Relaxed structures from a DFT study of these cases:
- an O vacancy with added H near the interface of monoclinic HfO2(001) on amorphous SiO2
- an O vacancy near the interface of monoclinic HfO2(001) on amorphous SiO2

They can include metastable forms and reference structures, such as a clean host or a free molecule. Learned potentials proposed many of the starting structures, and made any amorphous part.

A periodic cell (HHf50O177Si39, charge +2, net moment 1 μB), relaxed in r2SCAN:
267
Lattice="11.4649 0 0 0.1224 11.5557 0 0 0 26.6217" pbc="T T T"
O 0.533 4.075 0.037
O 10.487 1.832 0.086
O 2.886 8.638 0.073
O 7.942 8.847 0.114
O 3.443 11.314 0.083
O 1.181 6.73 0.199
O 6.126 4.158 0.288
O 2.779 2.288 0.502
O 9.658 5.288 0.547
O 0.593 9.307 0.492
O 7.448 0.252 0.617
O 5.478 7.007 0.738
Hf 5.676 11.399 0.66
Hf 3.566 6.781 0.915
Hf 10.001 9.018 0.957
Hf 0.778 2.233 1.196
Hf 7.743 4.499 1.21
Hf 9.122 0.79 1.379
Hf 4.709 3.189 1.364
Hf 2.404 10.093 1.527
Hf 0.139 5.583 1.565
Hf 6.831 7.994 1.666
O 1.187 0.309 1.767
O 8.294 2.693 1.793
O 3.605 4.908 1.752
O 5.851 9.728 1.888
O 10.641 7.359 2.003
O 5.472 1.456 2.365
O 10.129 10.696 2.394
O 0.917 3.771 2.532
O 7.753 6.166 2.456
O 3.289 8.354 2.559
O 10.814 1.752 2.728
O 8.618 8.673 2.723
O 6.292 4.035 2.809
O 1.665 6.272 2.837
O 3.85 10.967 2.775
O 3.535 2.851 3.222
O 10.337 5.12 3.236
O 8.14 0.562 3.28
O 1.243 9.732 3.263
O 5.887 7.577 3.492
Hf 0.213 -0.001 3.627
Hf 7.134 2.296 3.653
Hf 2.626 4.621 3.677
Hf 9.502 6.969 3.689
Hf 4.834 9.348 3.729
Hf 3.973 1.053 4.006
Hf 10.868 3.355 4.124
Hf 1.775 7.936 4.11
Hf 8.667 10.307 4.076
Hf 6.321 5.689 4.151
O 1.934 0.788 4.408
O 8.859 3.04 4.489
O 4.324 5.388 4.488
O 6.656 10.029 4.458
O 11.229 7.56 4.571
O 5.862 1.308 5.033
O 10.548 10.545 5.044
O 1.31 3.637 5.1
O 8.221 5.926 5.114
O 3.649 8.243 5.161
O 11.145 1.468 5.332
O 4.37 10.722 5.349
O 6.596 3.774 5.371
O 2.065 6.078 5.434
O 8.947 8.384 5.378
O 3.589 2.057 5.899
O 1.366 8.985 5.919
O 8.283 11.296 5.936
O 10.506 4.384 5.957
O 5.966 6.589 6.063
Hf 1.591 1.742 6.26
Hf 8.493 4.046 6.298
Hf 10.855 8.639 6.314
Hf 6.282 10.958 6.278
Hf 3.937 6.357 6.366
Hf 9.909 0.425 6.684
Hf 5.314 2.739 6.684
Hf 3.112 9.659 6.724
Hf 0.781 5.06 6.762
Hf 7.71 7.347 6.766
O 2.14 11.455 7.044
O 8.965 2.234 7.129
O 6.716 9.115 7.108
O 4.383 4.536 7.165
O 11.322 6.863 7.239
O 10.879 10.29 7.648
O 6.21 1.05 7.661
O 1.656 3.37 7.726
O 8.584 5.638 7.772
O 4.007 7.962 7.775
O 4.786 10.519 7.943
O 0.098 1.31 7.951
O 7.005 3.608 7.961
O 9.356 8.197 8.041
O 2.455 5.918 8.067
O 8.84 0.097 8.538
O 4.279 2.429 8.544
O 2.005 9.308 8.509
O 11.125 4.714 8.63
O 6.668 7.021 8.709
Hf 7.898 1.859 8.883
Hf 5.677 8.802 8.933
Hf 1.092 11.132 8.859
Hf 3.321 4.193 8.965
Hf 10.262 6.528 9.016
Hf 4.707 0.592 9.279
Hf 7.071 5.15 9.316
Hf 9.396 9.856 9.331
Hf 0.15 2.9 9.364
Hf 2.505 7.578 9.415
O 2.707 0.249 9.68
O 7.412 9.531 9.723
O 9.61 2.484 9.872
O 5.11 4.933 9.909
O 0.544 7.122 9.913
O 11.277 10.13 10.211
O 6.593 0.821 10.264
O 1.992 3.184 10.325
O 4.433 7.702 10.417
O 0.446 1.007 10.548
O 7.312 3.307 10.53
O 8.783 5.526 10.513
O 5.155 10.205 10.53
O 2.802 5.582 10.678
O 9.746 7.932 10.73
O 4.31 1.631 11.069
O 2.14 8.847 11.113
O 8.974 10.907 11.166
O 11.197 3.924 11.264
Hf 2.312 1.196 11.53
Hf 9.177 3.6 11.602
Hf 7.079 10.391 11.613
Hf 4.556 5.921 11.651
Hf 0.198 8.305 11.694
Hf 6.117 2.173 11.792
Hf 10.757 11.535 11.835
Hf 3.882 9.465 11.93
Hf 1.514 4.556 12.06
Hf 8.626 7.008 12.188
O 7.481 8.58 12.298
O 3.056 11.142 12.367
O 4.994 3.872 12.502
O 1.423 6.902 12.626
O 11.014 9.834 12.718
O 9.631 1.686 12.772
O 7.222 0.652 12.872
O 2.532 2.876 12.858
O 3.987 7.679 13.019
O 0.703 0.645 13.14
O 7.598 3.072 13.057
O 9.288 5.005 13.087
O 5.498 10.471 13.111
O 10.441 7.106 13.23
O 3.224 5.385 13.298
O 4.794 1.581 13.597
Si 8.245 1.695 13.65
Si 3.997 3.08 13.556
Si 2.68 6.888 13.643
O 0.423 4.773 13.684
Si 10.552 5.587 13.97
Si 5.057 0.033 14.254
O 1.608 9.812 14.281
O 8.027 6.825 14.5
Si 0.854 11.29 14.473
H 7.659 5.947 14.665
O 3.88 3.501 15.065
O 2.303 7.409 15.123
O 3.945 11.024 15.085
O 10.802 11.036 15.054
O 8.222 1.678 15.269
O 6.163 0.253 15.395
O 9.004 9.058 15.418
O 10.297 5.382 15.555
Si 1.622 8.816 15.582
O 1.547 0.428 15.705
Si 8.27 7.708 15.909
O 11.536 8.663 15.995
Si 10.35 9.781 15.985
Si 6.905 1.403 16.244
Si 2.929 11.152 16.325
O 6.029 2.775 16.389
Si 4.626 3.608 16.487
O 6.804 7.874 16.489
O 4.809 5.197 16.727
O 2.458 9.631 16.714
Si 10.297 5.842 17.118
O 9.115 6.961 17.07
O 3.583 3.018 17.549
O 0.256 6.484 17.506
O 10.073 10.292 17.466
O 3.457 0.376 17.562
O 7.206 0.822 17.715
O 4.594 7.732 17.676
Si 4.26 6.154 17.932
Si 6.085 8.364 17.853
O 6.345 9.944 17.866
O 2.692 5.968 18.163
O 10.016 4.706 18.262
Si 3.107 1.734 18.396
O 1.526 1.75 18.68
Si 7.034 11.126 18.742
Si 1.255 6.339 18.773
Si 10.047 10.597 19.05
O 5.092 5.651 19.217
O 6.674 7.752 19.24
O 10.783 0.37 19.334
O 8.466 10.745 19.414
O 1.327 7.717 19.587
O 3.982 1.763 19.731
Si 10.733 4.378 19.726
O 0.686 5.164 19.723
Si 0.397 1.468 19.817
O 10.755 9.389 19.866
O 5.923 11.396 19.871
O 11.009 2.82 19.982
Si 6.196 6.449 20.081
O 7.458 5.503 20.353
O 1.828 10.119 20.435
Si 0.729 8.917 20.467
Si 4.815 0.797 20.716
O 9.846 4.867 20.986
O 1.171 0.988 21.175
O 5.856 1.697 21.544
O 5.473 6.817 21.489
Si 8.369 5.016 21.599
Si 2.189 11.23 21.577
O 3.791 11.55 21.567
O 5.248 4.187 21.965
O 0.535 8.473 22.017
O 7.774 3.588 22.151
Si 6.271 2.999 22.381
Si 5.04 5.683 22.561
O 8.32 6.166 22.762
O 1.694 10.599 23.009
O 3.541 5.804 23.084
Si 0.734 9.313 23.388
O 6.076 2.496 23.919
O 5.992 5.802 23.867
O 10.763 9.779 23.948
Si 7.381 6.574 24.035
O 10.13 0.68 24.31
O 1.687 4.697 24.344
O 7.106 8.14 24.28
O 11.237 2.971 24.396
Si 3.206 5.163 24.54
O 8.27 10.401 24.492
O 3.539 1.412 24.575
O 1.333 8.383 24.571
O 10.676 5.479 24.754
Si 9.802 10.749 24.787
Si 4.808 2.424 24.893
O 4.111 3.871 24.936
Si 0.317 4.349 25.047
Si 11.088 1.598 25.184
Si 7.269 9.403 25.292
O 8.11 6 25.38
O 1.124 1.062 25.664
O 3.455 6.216 25.687
O 5.934 10.185 25.715
Si 9.674 6.196 25.79
Si 2.759 1.083 25.96
O 10.13 7.707 26.008
Si 1.385 8.208 26.17
O 5.211 1.817 26.367
O 9.97 10.762 26.411

A periodic cell (HHf50O177Si39, charge +2, net moment 1 μB), relaxed in r2SCAN:
267
Lattice="11.4649 0 0 0.1224 11.5557 0 0 0 26.6217" pbc="T T T"
O 0.528 4.078 0.034
O 10.473 1.84 0.085
O 2.882 8.639 0.081
O 7.933 8.85 0.116
O 3.432 11.313 0.087
O 1.179 6.731 0.199
O 6.112 4.156 0.29
O 2.77 2.286 0.508
O 9.645 5.288 0.544
O 0.586 9.305 0.495
O 7.438 0.253 0.619
O 5.472 7.001 0.746
Hf 5.667 11.398 0.65
Hf 3.558 6.777 0.905
Hf 9.992 9.017 0.954
Hf 0.767 2.232 1.191
Hf 7.731 4.499 1.209
Hf 9.113 0.79 1.377
Hf 4.695 3.188 1.361
Hf 2.393 10.092 1.532
Hf 0.129 5.583 1.559
O 3.588 4.904 1.749
Hf 6.821 7.998 1.667
O 1.173 0.307 1.77
O 8.28 2.692 1.794
O 5.834 9.729 1.887
O 10.631 7.359 2.004
O 5.459 1.455 2.368
O 10.118 10.697 2.398
O 0.904 3.77 2.528
O 7.742 6.166 2.457
O 3.277 8.351 2.566
O 10.8 1.751 2.725
O 8.608 8.673 2.727
O 6.28 4.036 2.81
O 1.647 6.271 2.839
O 3.834 10.966 2.784
O 3.526 2.851 3.231
O 10.323 5.116 3.232
O 8.128 0.56 3.283
O 1.228 9.73 3.268
O 5.881 7.581 3.498
Hf 7.115 2.29 3.648
Hf 0.317 11.55 3.625
Hf 2.61 4.62 3.676
Hf 9.491 6.965 3.686
Hf 4.82 9.346 3.731
Hf 3.962 1.051 4.011
Hf 10.856 3.351 4.115
Hf 6.308 5.69 4.149
Hf 1.762 7.932 4.112
Hf 8.653 10.307 4.079
O 1.92 0.787 4.407
O 8.843 3.033 4.488
O 4.309 5.395 4.483
O 6.641 10.032 4.46
O 11.216 7.552 4.577
O 5.849 1.306 5.041
O 10.533 10.539 5.049
O 1.29 3.633 5.095
O 8.209 5.921 5.115
O 3.638 8.24 5.168
O 11.126 1.46 5.328
O 6.577 3.771 5.371
O 2.048 6.075 5.431
O 8.933 8.381 5.381
O 4.355 10.719 5.353
O 3.575 2.049 5.916
O 1.355 8.975 5.927
O 8.267 11.286 5.948
O 10.485 4.382 5.951
O 5.957 6.577 6.069
Hf 1.569 1.727 6.249
Hf 8.477 4.029 6.285
Hf 10.844 8.634 6.321
Hf 6.265 10.955 6.283
Hf 3.924 6.36 6.361
Hf 9.895 0.413 6.692
Hf 5.299 2.746 6.69
Hf 3.1 9.655 6.732
Hf 0.742 5.079 6.751
Hf 7.704 7.349 6.757
O 2.119 11.445 7.039
O 8.952 2.223 7.131
O 6.69 9.096 7.098
O 4.345 4.535 7.159
O 11.309 6.868 7.252
O 6.19 1.054 7.673
O 1.63 3.372 7.708
O 10.87 10.279 7.656
O 8.605 5.638 7.767
O 4.002 7.952 7.788
O 0.083 1.308 7.948
O 4.778 10.516 7.944
O 7.016 3.617 7.959
O 2.421 5.929 8.059
O 9.341 8.184 8.054
O 2.007 9.306 8.523
O 8.845 0.094 8.554
O 4.286 2.459 8.571
O 11.126 4.714 8.641
O 6.654 6.994 8.719
Hf 7.881 1.842 8.887
Hf 3.182 4.164 8.898
Hf 5.673 8.795 8.935
Hf 1.076 11.127 8.867
Hf 10.273 6.542 9.069
Hf 4.694 0.591 9.288
Hf 7.219 5.177 9.287
Hf 0.092 2.885 9.377
Hf 2.511 7.581 9.436
Hf 9.396 9.832 9.352
O 2.695 0.268 9.666
O 7.394 9.561 9.681
O 9.565 2.494 9.883
O 5.153 4.832 9.897
O 0.567 7.092 9.926
H 5.367 3.941 10.214
O 11.282 10.117 10.219
O 6.591 0.794 10.284
O 1.954 3.16 10.301
O 4.452 7.651 10.434
O 0.422 0.993 10.543
O 7.235 3.309 10.538
O 8.849 5.47 10.501
O 5.121 10.19 10.517
O 2.879 5.518 10.664
O 9.748 7.924 10.759
O 4.316 1.637 11.068
O 2.151 8.828 11.125
O 8.972 10.875 11.178
O 11.197 3.879 11.284
Hf 2.293 1.202 11.524
Hf 9.164 3.608 11.637
Hf 7.064 10.383 11.596
Hf 4.549 5.968 11.747
Hf 0.171 8.267 11.713
Hf 6.135 2.097 11.85
Hf 10.754 11.51 11.853
Hf 3.876 9.47 11.95
Hf 1.507 4.554 12.058
O 7.362 8.553 12.195
O 3.061 11.15 12.348
Hf 8.572 7.027 12.411
O 5.005 3.859 12.479
O 1.472 6.835 12.563
O 11.01 9.81 12.728
O 9.649 1.658 12.792
O 2.545 2.88 12.834
O 7.25 0.611 12.905
O 3.977 7.666 13.043
O 0.729 0.647 13.117
O 7.613 3.03 13.061
O 9.338 4.966 13.114
O 5.493 10.479 13.1
O 10.541 7.065 13.202
O 3.254 5.375 13.339
Si 4.004 3.077 13.547
O 4.801 1.568 13.594
Si 8.273 1.665 13.68
O 0.461 4.746 13.693
Si 2.66 6.867 13.659
Si 10.589 5.57 13.998
Si 5.06 0.017 14.269
O 1.606 9.826 14.271
O 8.17 7.026 14.36
Si 0.869 11.313 14.468
O 10.808 11.097 15.024
O 3.877 3.46 15.061
O 2.228 7.407 15.109
O 3.949 10.982 15.079
O 8.225 1.66 15.295
O 6.159 0.244 15.405
O 10.395 5.391 15.583
Si 1.572 8.828 15.573
O 8.935 9.239 15.555
O 1.578 0.44 15.693
Si 8.275 7.753 15.791
O 11.482 8.714 15.964
Si 10.338 9.882 16.016
Si 6.903 1.388 16.266
Si 2.934 11.13 16.322
O 6.012 2.747 16.411
O 6.8 7.854 16.409
Si 4.611 3.582 16.492
O 4.771 5.17 16.718
O 2.428 9.62 16.706
O 9.129 7.026 16.986
Si 10.303 5.923 17.119
O 3.556 2.986 17.543
O 0.247 6.592 17.543
O 10.25 10.473 17.493
O 3.478 0.343 17.554
O 4.609 7.712 17.648
O 7.204 0.795 17.73
Si 6.118 8.321 17.789
Si 4.253 6.144 17.918
O 6.356 9.908 17.855
O 2.682 5.984 18.154
O 10.032 4.79 18.278
Si 3.114 1.694 18.397
O 1.537 1.669 18.706
Si 7.045 11.08 18.737
Si 1.269 6.413 18.784
Si 10.085 10.641 19.086
O 5.082 5.628 19.203
O 6.701 7.701 19.182
O 8.486 10.698 19.386
O 10.743 0.423 19.52
O 1.416 7.789 19.595
O 4.016 1.73 19.714
Si 10.755 4.446 19.73
O 0.685 5.268 19.76
Si 0.419 1.504 19.878
O 10.794 9.404 19.859
O 5.946 11.351 19.885
O 11.09 2.895 19.969
Si 6.202 6.426 20.047
O 7.453 5.472 20.35
Si 0.772 8.968 20.469
O 1.839 10.198 20.458
Si 4.851 0.78 20.713
O 9.851 4.876 21.002
O 1.218 1.064 21.242
O 5.901 1.695 21.518
O 5.479 6.805 21.459
O 3.703 0.018 21.603
Si 8.371 5.017 21.6
Si 2.216 11.285 21.616
O 5.246 4.175 21.959
O 0.571 8.512 22.018
O 7.78 3.596 22.178
Si 6.279 2.995 22.374
Si 5.041 5.679 22.536
O 8.316 6.18 22.753
O 1.714 10.634 23.041
O 3.543 5.8 23.069
Si 0.754 9.341 23.393
O 5.985 5.804 23.85
O 6.059 2.48 23.908
Si 7.372 6.576 24.023
O 10.778 9.793 23.956
O 10.116 0.689 24.314
O 1.684 4.71 24.343
O 7.095 8.14 24.28
O 11.237 2.976 24.393
Si 3.208 5.167 24.527
O 8.272 10.395 24.492
O 3.522 1.411 24.576
O 1.34 8.395 24.575
O 10.67 5.481 24.755
Si 9.802 10.753 24.788
Si 4.795 2.421 24.885
O 4.104 3.87 24.934
Si 0.316 4.355 25.042
Si 11.077 1.606 25.183
Si 7.265 9.402 25.288
O 8.1 6.001 25.371
O 1.11 1.068 25.675
O 3.458 6.219 25.678
O 5.93 10.187 25.711
Si 9.661 6.195 25.785
Si 2.748 1.082 25.962
O 10.12 7.706 26.01
Si 1.383 8.212 26.17
O 5.199 1.815 26.364
O 9.964 10.766 26.415

A periodic cell (HHf50O177Si39, charge +2, net moment 1 μB), relaxed in r2SCAN:
267
Lattice="11.4649 0 0 0.1224 11.5557 0 0 0 26.6217" pbc="T T T"
O 0.535 4.075 0.033
O 10.48 1.84 0.083
O 2.89 8.636 0.082
O 7.938 8.844 0.119
O 3.437 11.311 0.084
O 1.186 6.728 0.196
O 6.116 4.152 0.291
O 2.778 2.283 0.508
O 9.655 5.287 0.544
O 0.595 9.304 0.493
O 7.445 0.248 0.623
Hf 5.672 11.396 0.652
O 5.479 6.991 0.766
Hf 3.563 6.773 0.911
Hf 10.001 9.017 0.95
Hf 0.773 2.231 1.192
Hf 7.736 4.502 1.205
Hf 9.121 0.792 1.373
Hf 4.699 3.185 1.358
Hf 2.402 10.092 1.529
Hf 0.14 5.578 1.554
Hf 6.831 7.995 1.674
O 1.18 0.306 1.766
O 8.285 2.696 1.789
O 3.593 4.901 1.752
O 5.84 9.721 1.887
O 10.644 7.357 1.996
O 5.467 1.458 2.363
O 10.126 10.699 2.394
O 0.917 3.769 2.53
O 7.753 6.165 2.458
O 3.289 8.348 2.566
O 10.808 1.753 2.723
O 8.622 8.673 2.722
O 6.289 4.045 2.814
O 1.66 6.27 2.834
O 3.846 10.966 2.776
O 3.541 2.857 3.236
O 10.336 5.116 3.228
O 8.141 0.568 3.281
O 1.242 9.73 3.269
O 5.906 7.581 3.526
Hf 7.127 2.297 3.646
Hf 0.331 11.554 3.625
Hf 2.62 4.62 3.68
Hf 9.504 6.961 3.672
Hf 4.829 9.343 3.73
Hf 3.967 1.05 4.007
Hf 10.862 3.352 4.12
Hf 1.771 7.926 4.105
Hf 8.668 10.314 4.067
Hf 6.319 5.681 4.163
O 1.928 0.795 4.401
O 6.655 10.035 4.449
O 8.849 3.048 4.484
O 4.321 5.408 4.489
O 11.222 7.555 4.568
O 5.859 1.307 5.031
O 10.546 10.54 5.043
O 1.299 3.634 5.1
O 8.22 5.934 5.11
O 3.642 8.237 5.166
O 11.135 1.464 5.326
O 4.365 10.715 5.344
O 6.59 3.776 5.375
O 2.051 6.073 5.432
O 8.943 8.387 5.373
O 3.582 2.034 5.911
O 1.358 8.964 5.923
O 8.279 11.28 5.937
O 10.491 4.384 5.956
O 5.975 6.557 6.146
Hf 1.578 1.741 6.26
Hf 8.486 4.033 6.301
Hf 10.859 8.622 6.32
Hf 6.281 10.954 6.269
Hf 3.922 6.354 6.37
Hf 9.912 0.407 6.682
Hf 5.306 2.732 6.681
Hf 7.737 7.37 6.72
Hf 3.09 9.661 6.713
Hf 0.762 5.062 6.769
O 2.108 11.438 7.022
O 8.959 2.213 7.116
O 4.358 4.527 7.145
O 6.665 9.091 7.107
O 11.289 6.856 7.252
O 6.196 1.035 7.657
O 1.646 3.372 7.722
O 10.872 10.261 7.651
O 8.507 5.643 7.775
O 4.022 7.956 7.784
O 0.089 1.299 7.944
O 4.744 10.547 7.931
O 7.007 3.563 7.959
O 2.442 5.928 8.059
O 9.311 8.173 8.057
O 8.845 0.072 8.533
O 4.293 2.459 8.549
O 2.019 9.306 8.515
O 11.101 4.702 8.628
Hf 7.909 1.816 8.884
O 6.813 7.127 8.943
Hf 5.558 8.909 8.934
Hf 1.08 11.127 8.866
Hf 3.308 4.208 8.962
Hf 10.236 6.506 9.068
Hf 4.685 0.629 9.284
Hf 0.141 2.89 9.369
Hf 7.096 5.027 9.358
Hf 2.481 7.573 9.444
H 7.484 7.631 9.448
Hf 9.401 9.832 9.352
O 2.688 0.281 9.652
O 7.374 9.541 9.679
O 9.599 2.472 9.865
O 5.132 4.989 9.863
O 0.53 7.091 9.919
O 11.272 10.125 10.209
O 6.585 0.813 10.263
O 1.994 3.185 10.308
O 4.425 7.742 10.411
O 0.43 0.999 10.543
O 7.295 3.287 10.523
O 8.802 5.453 10.496
O 5.109 10.248 10.509
O 2.84 5.577 10.664
O 9.707 7.911 10.742
O 4.301 1.632 11.065
O 2.114 8.824 11.129
O 8.96 10.886 11.16
O 11.21 3.893 11.262
Hf 2.291 1.206 11.53
Hf 9.19 3.603 11.619
Hf 7.052 10.4 11.597
Hf 4.58 5.923 11.669
Hf 0.144 8.251 11.717
Hf 6.112 2.149 11.81
Hf 10.748 11.516 11.847
Hf 3.859 9.455 11.934
Hf 1.516 4.562 12.06
O 7.364 8.564 12.188
O 3.039 11.14 12.33
Hf 8.538 7.007 12.427
O 4.997 3.868 12.472
O 1.452 6.838 12.575
O 10.985 9.806 12.713
O 9.631 1.655 12.777
O 2.538 2.877 12.846
O 7.219 0.633 12.874
O 7.601 3.047 13.038
O 3.983 7.662 13.008
O 0.711 0.642 13.121
O 9.34 4.947 13.112
O 5.476 10.48 13.088
O 10.516 7.054 13.2
O 3.254 5.367 13.301
Si 3.998 3.092 13.549
O 4.796 1.584 13.585
Si 2.678 6.863 13.632
Si 8.247 1.678 13.654
O 0.457 4.733 13.689
Si 10.586 5.556 13.995
Si 5.049 0.03 14.25
O 1.599 9.819 14.257
O 8.136 6.996 14.367
Si 0.854 11.301 14.468
O 10.796 11.069 15.022
O 3.889 3.491 15.059
O 2.257 7.402 15.089
O 3.931 11.013 15.062
O 8.211 1.663 15.269
O 6.153 0.239 15.388
O 8.939 9.199 15.544
O 10.393 5.383 15.58
Si 1.584 8.814 15.554
O 1.553 0.428 15.699
Si 8.258 7.728 15.796
O 11.494 8.686 15.948
Si 10.34 9.845 16.007
Si 6.899 1.38 16.25
Si 2.924 11.129 16.314
O 6.009 2.737 16.412
O 6.786 7.849 16.413
Si 4.616 3.583 16.495
O 4.79 5.164 16.747
O 2.437 9.611 16.687
O 9.105 6.993 16.99
Si 10.29 5.902 17.119
O 3.548 2.977 17.529
O 10.246 10.425 17.488
O 3.462 0.334 17.554
O 0.225 6.583 17.553
O 7.213 0.783 17.709
O 4.597 7.71 17.657
Si 6.105 8.319 17.793
Si 4.244 6.143 17.93
O 6.345 9.906 17.852
O 2.669 5.975 18.138
O 10.025 4.762 18.271
Si 3.106 1.691 18.389
O 1.53 1.679 18.702
Si 7.046 11.077 18.726
Si 1.258 6.392 18.782
Si 10.084 10.617 19.077
O 5.054 5.642 19.234
O 6.692 7.702 19.185
O 8.485 10.688 19.377
O 10.75 0.4 19.495
O 1.408 7.761 19.606
O 4.011 1.73 19.705
Si 10.747 4.423 19.725
O 0.685 5.234 19.749
Si 0.411 1.489 19.869
O 10.789 9.386 19.863
O 5.952 11.361 19.875
O 11.066 2.871 19.976
Si 6.194 6.432 20.057
O 7.445 5.472 20.348
Si 0.767 8.948 20.471
O 1.837 10.175 20.453
Si 4.847 0.779 20.703
O 9.847 4.873 20.994
O 1.211 1.044 21.23
O 5.887 1.696 21.518
O 5.492 6.815 21.479
O 3.701 0.008 21.586
Si 8.367 5.013 21.593
Si 2.215 11.27 21.604
O 5.248 4.179 21.964
O 0.568 8.5 22.023
O 7.779 3.59 22.169
Si 6.277 2.993 22.37
Si 5.047 5.682 22.545
O 8.317 6.17 22.754
O 1.72 10.624 23.034
O 3.549 5.804 23.076
Si 0.759 9.334 23.392
O 6.065 2.479 23.906
O 5.989 5.798 23.862
Si 7.378 6.569 24.026
O 10.785 9.791 23.959
O 10.121 0.687 24.313
O 1.692 4.709 24.346
O 7.103 8.134 24.283
O 11.243 2.974 24.391
Si 3.216 5.165 24.532
O 8.278 10.391 24.494
O 3.527 1.409 24.574
O 1.349 8.391 24.574
O 10.678 5.48 24.754
Si 9.807 10.751 24.786
Si 4.802 2.418 24.883
O 4.109 3.866 24.938
Si 0.322 4.353 25.04
Si 11.084 1.604 25.18
Si 7.271 9.397 25.29
O 8.107 5.995 25.374
O 1.116 1.068 25.674
O 3.469 6.215 25.684
O 5.937 10.184 25.714
Si 9.669 6.194 25.785
Si 2.754 1.081 25.96
O 10.125 7.706 26.006
Si 1.391 8.209 26.169
O 5.205 1.81 26.361
O 9.97 10.766 26.414
